First-principles data

Calculations on a surface Ni atom (bonded to 5 Si, and to Al of the adsorbate; 0.1 Å below the adsorbate-free surface's top heavy atom) beside reacted AlMe2Cl (split into CH3AlCl (on Ni and Si) and CH3 (on Si)) on clean NiSi(010) surface (indexed in Pnma with b as the shortest axis) (at a coverage of 0.89/nm²) with RPBE ΔSCF on r2SCAN+rVV10 geometries (remark: its lab check passed, but had no case like this; the thin slab distorts; the surface is metastable, as it has a lower form; other products may be lower) yield a core-level Ni 2p3/2 binding-energy shift (relative to the substrate's own line) of -0.43 eV.